DFT results

K2OsCdH6 (space group P-3m1) was studied in DFT-r2SCAN, where its electron mass (in the ab plane) equals 1.0 m_e and its electron mass (along c) equals 0.77 m_e.

lithium cadmium plutonium oxide (LiCdPuO₅) (space group C2/c, no. 15) was studied in DFT-r2SCAN, where its electron mass (along [101]) equals 2.2 m_e, its electron mass (at 12° from [10−1]) equals 11 m_e and its electron mass (along b) equals 36 m_e.

Gd1 O8 Se2 Tl1 (space group P3̄m1, no. 164) was studied in DFT-r2SCAN, where its electron mass (in the ab plane) equals 0.97 m_e and its electron mass (along c) equals 2.2 m_e.

potassium americium fluoride (K₂AmF₇) (space group C2/c, no. 15) was studied in DFT-r2SCAN, where its electron mass (along c) equals 17 m_e.

Within DFT-r2SCAN, lanthanum gallium aluminum sulfide (LaGa₂AlS₆) (space group C2/c, no. 15) is found to have an electron mass (at 2° from the normal to the bc plane) of 0.56 m_e, an electron mass (along b) of 1.5 m_e and an electron mass (at 2° from c) of 1.6 m_e.

Within DFT-r2SCAN, Cl4 K3 N1 O3 Zn1 (space group Pnma, no. 62) is found to have an electron mass (along a) of 4.0 m_e, an electron mass (along c) of 24 m_e and an electron mass (along b) of 35 m_e.

Cs3Ce2US6 (space group C2/m) was studied in r2SCAN+rVV10, where its electron mass (along b) equals 0.53 m_e, its electron mass (along a) equals 0.53 m_e and its electron mass (normal to the ab plane) equals 0.63 m_e.

rubidium indium chromium chloride (RbInCrCl₆) (space group C2, no. 5) was studied in r2SCAN+U+rVV10, where its electron mass (along b) equals 21 m_e and its electron mass (at 17° from [101]) equals 41 m_e.

Na3Gd(BO3)2 (space group P21/c) was studied in DFT-r2SCAN, where its electron mass (at 16° from the normal to the ab plane) equals 0.71 m_e, its electron mass (at 16° from a) equals 0.76 m_e and its electron mass (along b) equals 0.81 m_e.

Cs2 O8 P2 Th1 (space group I4₁/amd, no. 141) was studied in DFT-r2SCAN, where its electron mass (in the ab plane) equals 0.82 m_e and its electron mass (along c) equals 0.43 m_e.

C3H2CuN7 (space group P21/c) was studied in r2SCAN+rVV10, where its electron mass (along a) equals 3.3 m_e, its electron mass (normal to the ab plane) equals 12 m_e and its electron mass (along b) equals 13 m_e.

Within DFT-r2SCAN, lanthanum titanium oxide (La₄Ti₃O₁₂) (space group R3̄, no. 148) is found to have an electron mass (in the ab plane) of 2.4 m_e and an electron mass (along c) of 26 m_e.